Computed values

mBEEF gives Rb4Li4Te3Se (I4mm) a formation energy of -1.25 eV per atom. DFT-PBEsol gives hexagonal MoRh intermetallic (P6̄m2) a lowest optical phonon at the zone centre (negative if imaginary) of 162.2 cm⁻¹. DFT-r2SCAN gives IrRuPt2O8 (Immm) (remark: doubtful: the cells may be in different spin or electronic states, so their differences needn't come from the stated change) a computed band gap of 0.00 eV. DFT-PBEsol predicts that monoclinic V₄CrFe₃ intermetallic (C2) has a volume of 11.5 Å³ per atom. DFT-r2SCAN gives tetragonal strontium gallium indium sulfide SrGaInS₄ (P4/nbm) a lowest optical phonon at the zone centre (negative if imaginary) of 49.96 cm⁻¹, a mean electronic relative permittivity of 5.015, a long-wavelength refractive index (mean over directions) of 2.239 and a birefringence (extraordinary less ordinary index) of 0.270. HISS gives hexagonal HfPt₂Ga intermetallic (P6₃/mmc) (-0.75% biaxial strain parallel to (112̄0)) a computed band gap of 0.00 eV. DFT (LDA) predicts that monoclinic MoS₈SnTiV (P2/m) (remark: doubtful: it includes the strain energy of another functional's geometry) has an energy of mixing from TiV2SnS8 and TiMo2SnS8 in the P2/m structure of 0.930 meV/atom. r²SCAN+D3(BJ) gives monoclinic CdFO₂Sb (P2₁/m) (-0.5% biaxial strain parallel to (100)) a lowest optical phonon at the zone centre (negative if imaginary) of 34.03 cm⁻¹. In the lab, F2OTh (phase not stated) shows a formation enthalpy of -1663.8 kJ/mol (298 K). DFT-r2SCAN predicts that orthorhombic F₂OTh (Pmmn) has a formation energy of -4.24 eV per atom. DFT-r2SCAN gives trigonal Ru₃PtNi₂ intermetallic (P3m1) (remark: without LO-TO splitting) a highest zone-center phonon frequency of 274 cm⁻¹. HISS gives tetragonal lanthanum scandium sulfide LaScS₂ (P4/mmm) a lowest optical phonon at the zone centre (negative if imaginary) of 103.4 cm⁻¹. DFT-HSE06 gives orthorhombic strontium magnesium bismuth antimonide Sr₂Mg₄BiSb₃ (Amm2) a volume of 29.7 Å³ per atom.